| Crystal | Case | Method | Remark | Result |
|---|---|---|---|---|
| zincblende zinc(II) selenide | titanium-for-zinc substitution (Ti_Zn) | HSE06 hybrid DFT | - | distance from the Ti atom to its nearest neighbour, Se (charge +2) 2.40 Å; displacement of the Ti atom from the lattice site (charge +2) 0.06 Å; distance from the Ti atom to its nearest neighbour, Se (charge +1) 2.48 Å; displacement of the Ti atom from the lattice site (charge +1) 0.07 Å; distance from the Ti atom to its nearest neighbour, Se (charge 0) 2.53 Å; displacement of the Ti atom from the lattice site (charge 0) 0.04 Å |
| Rh(Ag) Σ11 (113)/[1-10] symmetric tilt grain boundary, fcc Rh host with Ag at the boundary | replacing rhodium 1.3 Å from the grain-boundary plane, one solute atom for every 0.84 nm² | r2SCAN meta-GGA | this method missed its lab check | segregation energy from a substitutional site in bulk Rh (negative if bound) -0.17 eV |